{"formula": "Br6GeKNp", "sg": "P-31c, #163", "xc": "r²SCAN+rVV10", "distance to the next valence band of its spin [eV]": 0.00, "distance to the valence top of the other spin [eV]": 1.34}
{"formula": "vacancy-ordered double perovskite Cl6Cs2W", "xc": "r²SCAN+U+rVV10", "distance to the next valence band of its spin [eV]": 0.01}
{"formula": "AgCoO6Te", "sg": "Cc, #9", "xc": "r²SCAN+U", "distance to the next valence band of its spin [eV]": 0.37}
{"formula": "Ni2O12S3", "sg": "R-3, #148", "xc": "r²SCAN+U", "distance to the next valence band of its spin [eV]": 0.00}
{"formula": "NaNp2Cl8", "sg": "P-1", "xc": "r²SCAN+rVV10", "distance to the next valence band of its spin [eV]": 0.41, "distance to the valence top of the other spin [eV]": 1.81}
{"formula": "FrMo2O8V", "sg": "P-3m1, #164", "xc": "r²SCAN+U", "distance to the next valence band of its spin [eV]": 0.06}
{"formula": "AlGd3O6", "sg": "Cmc21, #36", "xc": "r²SCAN", "distance to the next valence band of its spin [eV]": 0.00}
{"formula": "LuCr4Am3O12", "sg": "Pm", "xc": "r²SCAN+U", "distance to the next valence band of its spin [eV]": 0.03}